- (11-20)-oriented ordered CdS0.8Se0.2 surface (R3m), d_slab = 6.2 Å: r2SCAN conduction band minimum below the vacuum level 3.96 eV
- (11-20)-oriented RbLaO2 surface (R-3m), d_slab = 3.8 Å: PET-OMat-S (machine-learned potential) E_surf 0.52 J m⁻²